Simulation summary

| Formula | Space group | Functional | Remark | Result |
|---|---|---|---|---|
| MgPb2SSe2 | P3m1 | PBEsol | doubtful: the gap is so narrow that the bands may be inverted | hole eff. mass (directional harmonic avg.) 0.197 m₀ |
| β-NaFeO2-type MgSnN2 | - | r2SCAN | - | hole eff. mass (directional harmonic avg.) 0.470 m₀ |
| Ga2TeSe4 | #87 | PBEsol | - | hole eff. mass (directional harmonic avg.) 0.894 m₀; Hill-averaged shear modulus G_H 21.17 GPa; polycrystalline Young's modulus (Hill) 48.67 GPa; elastic stiffness constant C11 51.64 GPa; elastic stiffness constant C12 -4.46 GPa; elastic stiffness constant C13 10.88 GPa |
| Cd2SnS4 | #82 | r2SCAN | - | hole eff. mass (directional harmonic avg.) 0.502 m₀ |
| BaBiSbB2O7 | #146 | r2SCAN | - | hole eff. mass (directional harmonic avg.) 1.260 m₀ |
| CuZrF6 | #12 | r2SCAN | doubtful | hole eff. mass (directional harmonic avg.) 2.360 m₀ |
| Zn3S2Te | #186 | r2SCAN+D3(BJ)+SOC | - | hole eff. mass (directional harmonic avg.) 0.254 m₀ |
| SrMgP2O7 | #5 | r2SCAN | doubtful | hole eff. mass (directional harmonic avg.) 3.356 m₀ |